First-principles data

HSE06 on r2SCAN geometries predicts that an H atom (neighbours Ga at 1.75 Å (which has 4 O), Ga at 1.78 Å (4 O); nearest O at 2.38 and 2.69 Å) at an O vacancy holding one H (charge 0; as H on metal; the missing O was bonded to 3 Ga; nearest metals Ga at 1.9 Å, Ga at 2.0 Å, Ga at 3.0 Å, Ga at 3.0 Å and Ga at 3.0 Å) in amorphous Ga2O3 (remark: not checked against measurements; a learned potential made the glass; this form is never the stable one in HSE06) has a ¹H Fermi contact hyperfine coupling of 11.7 MHz, a weakest principal hyperfine coupling to the hydrogen-1 nucleus of 8.7 MHz, a principal value of A(¹H) with the second-largest magnitude of 9.1 MHz and a ¹H hyperfine coupling tensor principal component (largest in magnitude) of 17.4 MHz. r2SCAN predicts that an H atom (neighbours Zn at 1.69 Å (which has 4 O), Ga at 2.10 Å (4 O); nearest O at 2.20 and 2.25 Å) with the most spin in its sphere at interstitial H (charge 0; as H on metal; nearest metals Zn at 1.7 Å, Ga at 2.1 Å, Zn at 2.8 Å, Ga at 3.2 Å and In at 3.4 Å) in amorphous InGaZnO4 (cooled at 3 K/ps) (remark: a learned potential made the glass; this form is never the stable one in HSE06) has a ¹H Fermi contact hyperfine coupling of 882 MHz, a weakest principal hyperfine coupling to the hydrogen-1 nucleus of 879 MHz, a principal value of A(¹H) with the second-largest magnitude of 882 MHz and a ¹H hyperfine coupling tensor principal component (largest in magnitude) of 885 MHz. HSE06 on r2SCAN geometries predicts that an H atom (neighbours Zn at 2.20 Å (which has 4 O), In at 2.25 Å (5 O); nearest O at 1.83 and 2.63 Å; H at 0.787 Å) at an O vacancy holding two H (charge +1; as H2; the missing O was bonded to 2 In and 2 Zn; nearest metals In at 2.1 Å, Zn at 2.3 Å, In at 2.6 Å, Zn at 3.0 Å and Ga at 3.4 Å) in amorphous indium gallium zinc oxide with an atomic ratio of In:Ga:Zn = 1:1:2 (remark: not checked against measurements; a learned potential made the glass; it may ionize in a larger cell; this form is never the stable one in HSE06) has a ¹H Fermi contact hyperfine coupling of 133 MHz, a weakest principal hyperfine coupling to the hydrogen-1 nucleus of 131 MHz, a principal value of A(¹H) with the second-largest magnitude of 133 MHz and a ¹H hyperfine coupling tensor principal component (largest in magnitude) of 135 MHz. r2SCAN predicts that an H atom (neighbours Zn at 1.61 Å (which has 2 O), In at 1.83 Å (4 O); nearest O at 2.48 and 2.81 Å) at an O vacancy holding one H (charge 0; as H on metal; the missing O was bonded to 2 In and 1 Zn; nearest metals Zn at 1.8 Å, In at 2.1 Å, In at 2.4 Å, Zn at 2.9 Å and Ga at 3.6 Å) in amorphous indium gallium zinc oxide with an atomic ratio of In:Ga:Zn = 2:1:2 (remark: not checked against measurements; a learned potential made the glass; this form is never the stable one in HSE06) has a ¹H Fermi contact hyperfine coupling of 70 MHz, a weakest principal hyperfine coupling to the hydrogen-1 nucleus of 67.6 MHz, a principal value of A(¹H) with the second-largest magnitude of 68.8 MHz and a ¹H hyperfine coupling tensor principal component (largest in magnitude) of 73.7 MHz. LAK on r2SCAN geometries gives an H atom (neighbours Ga at 1.71 Å (which has 4 O), Ga at 1.84 Å (3 O); nearest O at 2.47 and 2.60 Å) at an O vacancy holding one H (charge 0; as H on metal; the missing O was bonded to 3 Ga; nearest metals Ga at 1.7 Å, Ga at 1.9 Å, Ga at 2.1 Å, Ga at 3.4 Å and Ga at 3.5 Å) in amorphous oxide of Ga and Zn in the atomic ratio 5:1 (remark: not checked against measurements; a learned potential made the glass; it may ionize in a larger cell; this form is never the stable one in HSE06) a ¹H Fermi contact hyperfine coupling of 141 MHz, a weakest principal hyperfine coupling to the hydrogen-1 nucleus of 128 MHz, a principal value of A(¹H) with the second-largest magnitude of 130 MHz and a ¹H hyperfine coupling tensor principal component (largest in magnitude) of 164 MHz. HSE06 on r2SCAN geometries predicts that an H atom (neighbours Zn at 1.82 Å (which has 3 O), Ga at 1.85 Å (4 O), In at 2.05 Å (5 O); nearest O at 2.44 and 2.51 Å) at an O vacancy holding one H (charge 0; as H on metal; the missing O was bonded to 1 In, 1 Ga and 2 Zn; nearest metals Zn at 1.7 Å, Zn at 1.9 Å, Ga at 2.2 Å, In at 2.3 Å and Zn at 2.8 Å) in amorphous indium gallium zinc oxide with an atomic ratio of In:Ga:Zn = 1:3:6 (remark: not checked against measurements; a learned potential made the glass; it may ionize in a larger cell; this form is never the stable one in HSE06) has a ¹H Fermi contact hyperfine coupling of 101 MHz, a weakest principal hyperfine coupling to the hydrogen-1 nucleus of 91.0 MHz, a principal value of A(¹H) with the second-largest magnitude of 95.0 MHz and a ¹H hyperfine coupling tensor principal component (largest in magnitude) of 115 MHz. r2SCAN gives an H atom (neighbours Zn at 1.74 Å (which has 4 O), Zn at 1.79 Å (3 O), Zn at 2.07 Å (4 O); nearest O at 2.46 and 2.54 Å) at interstitial H (charge 0; as H on metal; nearest metals Zn at 1.7 Å, Zn at 1.8 Å, Zn at 2.1 Å, Ga at 3.3 Å and Ga at 3.5 Å) in amorphous Ga-Zn oxide (Ga:Zn = 2:1) (remark: a learned potential made the glass; this form is never the stable one in HSE06) a ¹H Fermi contact hyperfine coupling of 437 MHz, a weakest principal hyperfine coupling to the hydrogen-1 nucleus of 436 MHz, a principal value of A(¹H) with the second-largest magnitude of 437 MHz and a ¹H hyperfine coupling tensor principal component (largest in magnitude) of 439 MHz. LAK on r2SCAN geometries predicts that an H atom (neighbours In at 2.02 Å (which has 5 O), In at 2.16 Å (5 O), In at 2.32 Å (4 O); nearest O at 2.53 and 2.81 Å) at an O vacancy holding one H (charge 0; as H on metal; the missing O was bonded to 3 In; nearest metals In at 2.0 Å, In at 2.3 Å, In at 2.5 Å, In at 3.0 Å and In at 3.5 Å) in amorphous In-Ga-Zn oxide (In:Ga:Zn = 3:2:1) (remark: not checked against measurements; a learned potential made the glass; it may ionize in a larger cell; this form is never the stable one in HSE06) has a ¹H Fermi contact hyperfine coupling of 92 MHz, a weakest principal hyperfine coupling to the hydrogen-1 nucleus of 87.0 MHz, a principal value of A(¹H) with the second-largest magnitude of 88.0 MHz and a ¹H hyperfine coupling tensor principal component (largest in magnitude) of 101 MHz.